formula  space group  case  functional  remark  surface energy γ [J m-2]
Be2Ge5N8  Pmn21  (010) surface  DFT-r2SCAN  -  1.2
Ag₂SiTe₃  Cc  (110) slab  r2SCAN+rVV10  may be polar  0.4
hollandite-type KIr₄O₈  I4/m  (130) slab  DFT-PBEsol  -  1.2
MnNiAs  P-62m  (11-22) surface  DFT-r2SCAN  -  1.1
HfTa₃O₆  R-3  (3-1-21) slab  DFT-r2SCAN  -  1.4
Sm₂Au₉Al₃  C2/c  (201) slab  DFT-r2SCAN  -  1.1
Cs3AsTe4  Pnma  (301) surface  r2SCAN+rVV10  perhaps lowered by a distortion  0.3
Zr₃Os₄Al  R-3m  (10-11) slab  DFT-r2SCAN  -  2.7
Li₂MgCrRe₂B₆P₁₂  Cm  (110) slab, NM calculation  DFT-r2SCAN  may be polar  1.9
NiCuBe₂  Fm-3m  (110) slab, NM calculation  DFT-r2SCAN  -  2.1
ZrWCo  Imma  (103) surface  DFT-r2SCAN  -  2.6
Sc₁₅Sb₁₇S₄₈  P1  (001) slab  DFT-r2SCAN  may be polar  0.4
ZnBeSe₂  I-42d  (102) slab  r2SCAN+rVV10  -  0.6
Ni₃Pt₁₃  Amm2  (111) slab  DFT-r2SCAN  -  1.7
Ag2ZnIn7  I4/mmm  (213) surface  DFT-r2SCAN  -  0.5
LaAlTiSnO6  R3  (01-12) surface  DFT-r2SCAN  -  1.0
NiV₂Se₆  C2/m  (20-1) slab, NM calculation  DFT-r2SCAN  -  0.1
Dy₂IrAu  Fm-3m  (211) slab  DFT-r2SCAN  -  1.2
KAg₃Au₂  P6/mmm  (30-31) slab  DFT-r2SCAN  -  0.7
La₂GeS  I4₁/amd  (100) slab  DFT-r2SCAN  -  0.7
Be₃AlTi₄N₇  P3m1  (01-15) slab  DFT-r2SCAN  -  2.0
AgBiSe2  Fd-3m  (311) surface  r2SCAN+rVV10  -  0.6
Rh₂Sn₃S₃  R-3  (31-42) slab  r2SCAN+rVV10  -  1.2
γ-TaON  -  (010) slab  DFT-r2SCAN  -  1.1